{"formula": "gaseous CaMe2", "case": "name: dimethylcalcium", "xc": "binary-encounter-Bethe (BEB) theory on Hartree-Fock orbitals with an ωB97M-V threshold", "remark": "not checked against measurements", "peak total electron-impact ionization cross section [Å²]": 11.3, "electron energy at the peak of the ionization cross section [eV]": 58}